trigonal HgAsO3 in P-31m, No. 162, start: HSE06 by G0W0@HSE06 (with r²SCAN's spin-orbit coupling added) => least direct gap by G0W0 from HSE06 with spin-orbit coupling 3.98 eV, excess of the least direct gap over the band gap by G0W0 from HSE06 with spin-orbit coupling 0.23 eV